pristine (0001) facet of β-phase Si₃N₄, surface Si atom (bonded to 3 N, and to Mo of the adsorbate; 0.1 Å below the adsorbate-free surface's top heavy atom) beside intact adsorbed Mo(CO)6, coverage 0.67 per nm² by r²SCAN+rVV10 (remark: the surface is metastable, as it has a lower form; at best metastable, as a reacted form is lower) => shortest bond length Si-N 1.76 Å, longest bond length Si-N 1.79 Å, bond length Si-Mo (to the adsorbate) 2.56 Å